{"compound": "Ba2Sr3Cl9", "space_group": "C2", "method": "r2SCAN+rVV10", "volume [Å³ per atom]": 31}
{"compound": "NaTlFe2O6", "space_group": "Pmn21", "method": "r2SCAN+U", "formation energy [eV per atom]": -1.3}